Computed values

Task: estimate the SevenNet-l3i5 (machine-learned potential) result for the (100) surface of ZrNi2Si2 [I4/mmm] (7.5 Å film).
Answer: surface formation energy 1.72 J m-2

Q: What does EAM (force field) give for intermetallic Pt8PdAl2 [C2/m]?
A: The volume is 15.0 Å3/atom.